DFT results

* Ni9PtFeMn in P4mm, under +3.6% shear between [110] and [001]: PBEsol net magnetization 1.01 Bohr magnetons per atom
* VAuO2 in R-3m, +2.25% [0001] uniaxial strain: LDA net magnetization 0.24 Bohr magnetons per atom
* Rb2Mn3PdO6 in R3m: PBE+U net magnetization 1.08 Bohr magnetons per atom
* Co3Fe in P4/mmm, biaxial ε∥ = +1%, (001) plane: PBEsol net magnetization 1.82 Bohr magnetons per atom
* CuMgF4 in Cmmm: revTPSS net magnetization 0.17 Bohr magnetons per atom
* NbMoCo10 in R-3: PW91 net magnetization 0.80 Bohr magnetons per atom
* Fe2Th in Fd-3m: LDA (VWN) net magnetization 1.05 Bohr magnetons per atom
* WCr6O12 in R-3: r2SCAN net magnetization 0.95 Bohr magnetons per atom
* NiCoRu in I4mm, keeping the FeCoNi lattice: r2SCAN (remark: doubtful) net magnetization 0.77 Bohr magnetons per atom
* Hf2SiRuN4 in Pmmm: SCAN net magnetization 0.18 Bohr magnetons per atom
* WVS2Se2 in P3m1, +1.2% biaxial strain in the (0001) plane: LDA net magnetization 0.07 Bohr magnetons per atom
* nickel monoxide, sheet: PBE net magnetization 0.57 Bohr magnetons per atom